Relaxed structures from a DFT study of a Si vacancy near the interface of Al2O3 on Si(001)

They can include metastable forms and reference structures, such as a clean host or a free molecule. Learned potentials proposed many of the starting structures, and made any amorphous part.

A periodic cell (Al108H8O186Si207, charge -3, net moment 1 μB), relaxed in HSE06:
509
Lattice="10.8885 10.8885 0 -10.8885 10.8885 0 0.0498 0.3116 31.9149" pbc="T T T"
O 3.97 7.089 0.024
O 1.465 4.239 0.074
O -6.862 7.102 0.141
Si 0.258 5.296 0.549
Si 5.139 6.025 0.524
Si 6.025 10.377 0.512
Si -4.868 10.493 0.523
Si 0.186 16.168 0.546
Si -2.517 2.564 0.572
Si -5.777 5.948 0.57
Si -2.429 13.552 0.561
Si 2.589 14.128 0.612
Si -0.207 0.409 0.717
Si 3.048 8.26 0.694
Si 7.663 8.65 0.705
Si -3.15 8.82 0.674
Si -0.176 11.352 0.661
Si 2.588 3.201 0.751
Si -7.863 8.254 0.756
Si 1.398 6.974 1.814
Si 6.871 12.198 1.841
Si -3.973 12.318 1.839
Si 1.355 17.836 1.824
Si -1.317 4.167 1.881
Si -4.077 7.014 1.855
Si 9.458 9.633 1.882
Si -1.381 9.744 1.903
Si 1.429 12.506 1.918
Si -1.403 15.213 1.938
Si -3.972 17.637 1.906
Si 1.43 1.547 1.974
Si 4.16 4.394 1.969
Si 4.339 9.64 2.006
Si -6.577 9.706 2.002
Si 4.083 15.259 1.987
Si 5.513 13.724 3.13
Si -2.677 5.609 3.161
Si 0.048 8.338 3.17
Si 2.864 11.064 3.157
Si -0.011 13.822 3.232
Si -5.219 13.903 3.184
Si -0.099 19.068 3.223
Si 0.011 2.858 3.335
Si 2.739 5.675 3.311
Si 5.604 8.177 3.286
Si -8.036 11.063 3.263
Si 2.687 16.556 3.33
Si -5.344 8.301 3.383
Si 8.208 10.994 3.351
Si -2.667 11.087 3.351
Si -3.706 15.461 4.387
Si -4.036 4.227 4.523
Si -9.514 9.627 4.511
Si 1.439 9.72 4.517
Si -1.592 17.552 4.475
Si 1.403 4.261 4.629
Si -1.317 6.978 4.553
Si 4.157 12.42 4.573
Si -6.652 12.507 4.55
Si 1.35 15.141 4.64
Si -1.325 1.489 4.674
Si -6.783 6.978 4.668
Si 4.149 6.974 4.663
Si 6.883 9.576 4.678
Si -3.991 9.684 4.695
Si -1.3 12.472 4.658
Si 2.811 2.894 5.943
Si -5.389 5.576 5.936
Si 2.772 8.363 5.942
Si -10.804 11.003 5.947
Si 5.508 11.028 5.944
Si 0.079 11.057 5.925
Si 2.773 13.773 5.936
Si -2.701 13.892 5.911
Si -5.305 16.454 5.887
Si -0.021 16.532 5.945
Si -2.693 2.896 5.959
Si 0.038 5.628 5.957
Si -2.631 8.31 5.997
Si -8.15 8.355 5.971
Si -5.382 11.096 5.972
Si -2.602 19.114 5.968
Si 1.438 1.508 7.29
Si -1.32 4.257 7.314
Si 4.187 4.263 7.272
Si -4.028 6.941 7.314
Si 6.854 6.947 7.323
Si 1.42 6.993 7.309
Si -6.763 9.713 7.308
Si -1.259 9.699 7.311
Si 4.127 9.698 7.325
Si 1.426 12.403 7.314
Si 6.852 12.403 7.321
Si -3.996 12.466 7.3
Si -1.305 15.138 7.336
Si 4.138 15.121 7.301
Si 1.393 17.852 7.311
Si -1.284 20.541 7.302
Si 2.812 5.609 8.639
Si 0.056 2.871 8.652
Si -2.666 5.605 8.693
Si -5.393 8.33 8.659
Si 0.073 8.346 8.684
Si 5.5 8.322 8.674
Si -8.117 11.047 8.689
Si 2.77 11.044 8.69
Si 8.254 11.037 8.658
Si -2.638 11.067 8.653
Si -5.387 13.794 8.665
Si 0.052 13.762 8.68
Si 5.489 13.776 8.671
Si -2.665 16.494 8.693
Si 2.787 16.494 8.657
Si 0.067 19.223 8.688
Si -4.028 4.237 10.039
Si 1.43 4.248 9.988
Si -6.736 6.953 10.037
Si -1.303 6.998 10.026
Si 4.15 6.957 10.046
Si -3.998 9.688 10.004
Si 6.885 9.683 10.018
Si -6.743 12.419 10.006
Si 4.135 12.411 10.021
Si -4.023 15.133 10.045
Si 1.426 15.129 10.015
Si -1.308 17.881 10.033
Si -1.301 1.516 10.052
Si -9.478 9.686 10.064
Si 1.413 9.689 10.074
Si -1.298 12.404 10.069
Si 0.069 5.624 11.339
Si -5.347 11.079 11.339
Si 5.542 11.078 11.348
Si 0.046 0.152 11.449
Si -2.691 2.87 11.413
Si 2.765 2.865 11.36
Si -5.337 5.623 11.417
Si -8.108 8.307 11.396
Si -2.661 8.335 11.415
Si 2.779 8.306 11.405
Si 8.229 8.334 11.423
Si -2.697 13.759 11.418
Si 2.764 13.751 11.378
Si -5.338 16.512 11.422
Si 0.063 16.514 11.35
Si 0.045 11.038 11.461
Si -6.684 9.697 12.648
Si -1.327 4.303 12.678
Si 4.202 9.7 12.657
Si -6.711 15.08 12.676
Si 4.182 15.081 12.681
Si -1.332 15.19 12.684
Si 1.422 1.532 12.784
Si 1.398 6.943 12.762
Si -3.967 6.973 12.83
Si -1.351 9.692 12.834
Si 9.539 9.698 12.831
Si -4.043 12.386 12.815
Si 1.419 12.418 12.799
Si 6.847 12.389 12.815
Si 1.4 17.834 12.76
Si -3.971 17.865 12.835
Si -0.033 2.951 14.038
Si 2.838 5.528 13.995
Si -8.01 11.004 14.037
Si -0.04 13.841 14.044
Si 2.839 16.42 13.994
Si 0.005 8.283 14.148
Si -5.346 8.428 14.085
Si 5.542 8.432 14.091
Si 2.879 11.004 14.05
Si 0.008 19.178 14.145
Si -2.589 5.579 14.205
Si -5.422 13.766 14.155
Si 5.471 13.768 14.158
Si -2.594 16.468 14.208
Si -2.727 11.048 14.257
Si 8.165 11.051 14.258
Si 1.455 4.196 15.346
Si -6.715 6.973 15.251
Si 4.172 6.973 15.251
Si -9.421 9.676 15.34
Si 1.464 9.672 15.345
Si 1.452 15.09 15.343
Si -1.375 1.664 15.506
Si -4.024 4.203 15.52
Si -6.776 12.376 15.543
Si -1.382 12.551 15.509
Si -4.031 15.094 15.522
Si 4.114 12.384 15.551
Si -1.274 6.95 15.666
Si -4.107 9.694 15.697
Si 6.782 9.702 15.7
Si -1.275 17.844 15.66
Si -10.404 11.495 16.381
Si 0.484 11.498 16.377
Si -5.17 5.905 16.632
Si 5.719 5.914 16.637
Si 2.69 8.134 16.605
Si -8.722 13.18 16.555
Si 2.16 13.19 16.554
Si 2.694 19.028 16.605
Si 0.532 5.808 16.744
Si 0.531 16.705 16.74
Si -2.902 8.111 17.01
Si -2.925 13.615 17.044
Si 7.978 13.62 17.044
Si -2.896 19.007 17.01
O 1.583 7.02 17.135
Si -5.288 11.326 17.081
Si 5.61 11.341 17.086
O 1.584 17.915 17.129
O -4.023 6.923 17.267
O -4.024 17.822 17.276
O -3.921 12.277 17.505
O 6.984 12.282 17.51
H 4.949 5.357 17.766
O -7.298 8.71 17.807
O 3.589 8.707 17.805
H -10.711 11.201 17.811
H 0.177 11.211 17.81
H 4.952 16.231 17.761
O 2.175 2.359 18.221
O 0.45 5.049 18.197
O 2.145 13.262 18.218
O 0.444 15.95 18.193
O -2.368 8.754 18.386
O 8.539 8.764 18.378
O -2.575 3.343 18.477
O -2.597 14.221 18.48
O -5.691 11.267 18.722
O 5.202 11.289 18.724
Al 1.053 3.624 19.247
O -9.41 10.033 19.302
O 1.467 10.038 19.297
Al -9.279 11.741 19.279
Al 1.588 11.748 19.27
Al 1.015 14.523 19.252
Al -3.874 11.768 19.405
Al 7.029 11.777 19.413
Al -7.162 8.251 19.461
Al 3.715 8.261 19.462
O 2.485 4.659 19.628
O -5.465 7.592 19.633
O -2.119 11.479 19.601
O 8.785 11.489 19.618
O 0.343 2.045 19.686
O 5.407 7.588 19.655
O 0.321 12.937 19.691
O 2.446 15.545 19.659
Al 1.142 6.04 19.756
O -5.495 15.584 19.84
O 5.341 15.597 19.845
Al 1.135 16.936 19.764
O -2.992 5.591 19.883
Al -2.261 9.616 19.931
Al 8.65 9.612 19.933
O -2.975 16.475 19.881
O 2.226 7.472 19.999
O 2.235 18.358 20.004
Al -4.658 6.124 20.084
O -0.216 7.195 20.101
Al -4.633 17.022 20.085
O -0.206 18.102 20.11
Al -3.217 3.755 20.158
Al -3.245 14.641 20.159
O -3.992 10.148 20.308
O 6.914 10.147 20.287
O -4.314 13.174 20.319
O 6.588 13.194 20.312
Al 0.834 8.776 20.359
Al -6.448 11.095 20.413
Al 4.426 11.13 20.403
Al 0.851 19.669 20.376
O -7.993 11.94 20.503
O 2.877 11.964 20.488
O 0.179 15.585 20.544
Al -1.046 1.578 20.642
Al 3.894 4.413 20.601
O 0.242 4.672 20.558
Al -1.076 12.464 20.635
Al 3.86 15.31 20.628
Al -1.779 6.608 20.724
O -6.609 9.4 20.688
O 4.274 9.43 20.665
Al -1.754 17.472 20.728
O -0.745 9.604 20.811
O -0.727 20.508 20.826
Al -4.873 8.707 20.977
Al 6.003 8.74 20.956
O -2.83 8.085 21.096
O -2.803 18.966 21.085
O -1.803 3.111 21.176
O -1.831 13.986 21.176
O -6.76 13.903 21.65
O 4.113 13.905 21.663
O -4.786 6.59 21.823
O 6.13 6.564 21.827
O -5.655 11.603 21.922
O 5.252 11.617 21.898
O 3.416 5.479 22.027
O -0.312 11.788 22.047
Al 2.736 12.822 22.043
O -0.262 0.911 22.051
O 1.348 9.181 22.116
Al -8.101 12.79 22.061
Al -5.037 13.37 22.081
Al 5.848 13.389 22.084
O -3.959 14.919 22.075
O 6.94 14.933 22.06
O 3.399 16.382 22.051
O 1.369 20.086 22.138
Al -0.435 4.403 22.15
O -1.795 5.667 22.248
Al -0.409 15.283 22.168
O 1.484 14.066 22.327
O -1.797 16.539 22.259
O 1.511 3.123 22.356
Al -0.282 10.005 22.524
Al -0.263 20.906 22.539
O -4.687 9.122 22.745
O 6.201 9.132 22.714
Al 4.67 6.437 22.778
Al 4.653 17.34 22.795
Al -2.707 8.416 22.908
Al 8.21 8.416 22.886
Al -4.23 10.915 22.918
Al 6.672 10.921 22.898
O -3.524 12.539 22.92
O 7.379 12.543 22.899
Al -2.559 3.109 22.984
Al 2.178 4.627 22.988
Al -2.563 13.994 22.982
Al 2.179 15.526 23.033
Al -3.681 5.552 23.131
O 0.726 5.588 23.052
Al -3.656 16.441 23.121
O 0.725 16.489 23.073
O 3.979 7.939 23.238
O -0.914 8.275 23.189
O -2.552 10.192 23.242
O 8.348 10.191 23.239
O -0.892 19.171 23.199
O -6.915 7.951 23.282
O -8.729 11.789 23.348
O 2.088 11.79 23.291
Al 2.418 8.728 23.394
Al -8.467 8.76 23.438
Al 0.413 1.767 23.545
O -0.815 3.142 23.456
O -0.823 14.017 23.46
Al 0.369 12.619 23.556
Al 0.001 6.961 23.949
O -3.257 7.13 23.988
O -5.589 13.593 23.988
O 5.348 13.64 23.992
O -5.402 16.428 24.018
O 5.483 16.433 24.015
Al 0.015 17.862 23.983
O -3.245 18.029 23.968
O -0.189 10.805 24.244
O -2.929 4.332 24.321
Al -5.919 9.167 24.298
Al 4.966 9.181 24.25
O -2.921 15.221 24.332
O -0.177 21.715 24.256
O 2.992 4.09 24.429
O 3.001 14.946 24.446
O -5.147 10.81 24.514
O 5.751 10.819 24.481
O 1.458 7.815 24.569
O 3.201 9.765 24.633
O 1.466 18.725 24.606
O -7.672 9.779 24.699
Al -6.142 15.061 24.725
Al -1.8 10.474 24.842
Al 9.095 10.484 24.844
Al 4.747 15.084 24.774
Al -8.72 11.321 25.111
Al 2.16 11.304 25.053
Al -5.794 12.294 25.12
Al 5.101 12.306 25.08
O 1.056 2.033 25.319
O 1.025 12.887 25.315
O -0.639 6.116 25.354
O -0.637 17.026 25.379
Al -2.03 5.045 25.617
O 5.672 8.283 25.624
O 3.457 12.403 25.567
Al -2.021 15.957 25.623
Al -3.526 7.663 25.69
Al 7.367 7.682 25.656
O -5.23 8.255 25.674
O -2.381 9.041 25.688
O 8.522 9.048 25.697
O -7.426 12.45 25.721
Al 2.328 3.145 25.877
Al 2.301 13.997 25.893
Al 1.962 8.396 26.209
O -2.369 11.487 26.185
O 8.507 11.497 26.181
Al 1.962 19.267 26.26
O 1.445 10.178 26.417
O -3.186 16.988 26.448
O 1.853 4.895 26.538
O -3.173 6.078 26.471
O -9.442 10.189 26.453
O -6.414 15.204 26.495
O 4.502 15.284 26.541
O 1.802 15.777 26.491
O -5.006 12.897 26.594
O 5.848 12.899 26.585
O -1.023 4.197 26.823
O 3.442 7.422 26.759
Al 0.28 5.699 26.912
O -1.025 15.142 26.873
O 3.411 18.253 26.861
Al 0.293 16.577 26.961
Al 3.386 5.687 27.082
O 0.763 7.476 27.165
Al -3.526 12.256 27.221
Al 7.328 12.256 27.205
Al 3.27 16.486 27.187
O 0.735 18.383 27.195
Al 5.163 8.118 27.411
Al -2.674 9.743 27.36
Al 8.197 9.754 27.363
Al -5.764 8.059 27.452
O 7.201 8.285 27.641
O 2.857 13.673 27.608
O -3.633 8.265 27.663
Al 0.43 10.855 27.741
Al -6.168 13.739 27.705
Al 4.707 13.754 27.716
Al -10.476 10.836 27.771
O -8.159 13.771 27.758
O -0.953 9.716 27.912
O -0.976 20.609 27.939
Al -1.215 2.961 28.025
Al -1.202 13.876 28.035
O 5.618 6.534 28.246
Al -3.279 6.578 28.203
O -3.835 10.871 28.235
O 7.036 10.876 28.226
O -2.917 13.536 28.212
O 7.961 13.526 28.196
Al -3.319 17.48 28.173
O -5.228 6.546 28.339
O -0.302 12.387 28.345
O -0.272 1.5 28.353
O -6.195 9.411 28.394
O 4.673 9.435 28.367
Al -0.257 8.131 28.464
Al -0.293 19.017 28.493
O -1.462 6.894 28.576
O -1.538 17.826 28.585
O 0.513 5.202 28.674
O -6.463 12.227 28.789
O 0.525 16.24 28.785
Al 1.902 4.178 28.912
O 3.304 5.267 28.855
O 1.816 10.999 28.907
O 4.447 12.255 28.862
Al 2.703 12.515 28.912
O -9.086 10.936 28.95
Al -8.19 12.424 28.977
O -5.304 14.663 28.975
O 5.609 14.674 28.983
O 3.265 16.129 29.006
Al -5.433 10.736 29.15
Al 5.431 10.75 29.155
O -2.91 5.205 29.304
O -2.955 16.102 29.272
Al 4.987 5.409 29.441
Al 4.997 16.277 29.474
Al -1.067 5.402 29.64
Al -3.625 14.525 29.564
Al 7.285 14.517 29.556
Al -1.137 16.34 29.635
O -0.97 3.5 29.701
O -0.929 14.436 29.689
Al 1.757 15.427 29.735
O 0.631 8.633 29.791
O 0.57 19.498 29.846
O 1.644 2.68 29.915
O 1.638 13.605 29.891
Al -0.04 2.059 30.222
Al -0.039 12.937 30.173
Al 1.45 9.978 30.345
Al -9.489 9.943 30.401
O -5.172 10.928 30.858
O 5.732 10.866 30.856
O 0.415 11.307 31.018
O -5.356 16.485 31.03
O -10.491 11.31 31.057
O 5.534 16.453 31.081
O -0.554 6.007 31.172
H -2.685 8.747 31.204
H 8.174 8.692 31.218
O 7.554 14.047 31.171
O -3.3 14.079 31.168
O -0.592 16.927 31.163
O -8.28 9.592 31.519
O 2.618 9.644 31.508
H 3.509 13.814 31.493
H -7.476 13.757 31.565
O 1.654 15.571 31.604
O -1.09 12.855 31.824
O -1.096 1.971 31.904
